Calculated properties

[DFT (r2SCAN)] Ca3CuGe3 in C2/m, #12: permittivity at 633 nm (ε1) = 13, permittivity at 633 nm (ε2) = 13
[r2SCAN+rVV10] Ba3Au4Sb4 in C2/m: permittivity at 633 nm (ε1) = 2.9, permittivity at 633 nm (ε2) = 17
[DFT (r2SCAN)] MgRh2Al2 in P4/mbm, #127: permittivity at 633 nm (ε1) = -3.9, permittivity at 633 nm (ε2) = 15
[DFT (r2SCAN)] Sc4MnPt5 in P4/mmm, #123: permittivity at 633 nm (ε1) = -7.4, permittivity at 633 nm (ε2) = 8.7
[DFT (r2SCAN)] Pd4Ag3Ga in I4/mmm, #139: permittivity at 633 nm (ε1) = -7.3, permittivity at 633 nm (ε2) = 17
[DFT (r2SCAN)] Ag2Au9Ga in P4/mmm, #123: permittivity at 633 nm (ε1) = -13, permittivity at 633 nm (ε2) = 5.4
[DFT (r2SCAN)] Mn2Ni9As in P4/mmm, #123: permittivity at 633 nm (ε1) = -4.3, permittivity at 633 nm (ε2) = 28
[DFT (r2SCAN)] La4Ni2InGe4 in C2/m: permittivity at 633 nm (ε1) = 2.4, permittivity at 633 nm (ε2) = 21
[DFT (r2SCAN)] ScCoNiB2 in I-4m2, #119: permittivity at 633 nm (ε1) = -8.5, permittivity at 633 nm (ε2) = 19
[DFT (r2SCAN)] YScMgAg in F-43m, #216: permittivity at 633 nm (ε1) = -0.79, permittivity at 633 nm (ε2) = 8.6
[DFT (r2SCAN)] WFe4Ir in F-43m, #216: permittivity at 633 nm (ε1) = 2.8, permittivity at 633 nm (ε2) = 40
[DFT (r2SCAN)] AgGaAl in P3m1, #156: permittivity at 633 nm (ε1) = -20, permittivity at 633 nm (ε2) = 26